Computed values

At the r2SCAN+rVV10 level, (001)-oriented polar orthorhombic Hf0.5Zr0.5O2 (space group Pca2_1) between short-circuited oxygen-terminated RuO2(100) electrodes (8 cation planes thick, ordered alloy, rutile RuO2 strained to fit the film, abrupt single-domain model, polarization counted from cubic fluorite, with 1/2 N added for each outermost cation at its top interface, polarized away from the top interface, at the interface that the polarization points toward) (remark: not checked against measurements; the film reconstructed here) shows a 2D density of Hf(film)···O(electrode) close contacts of 5.0 per nm², a shortest contact distance between film Hf and electrode O atoms of 2.03 Å, an average contact length d_avg from hafnium in the film to oxygen in the electrode of 2.10 Å, a 2D density of Hf(film)···Ru(electrode) close contacts of 6.3 per nm², a shortest contact distance between film Hf and electrode Ru atoms of 2.67 Å and an average contact length d_avg from hafnium in the film to ruthenium in the electrode of 3.22 Å.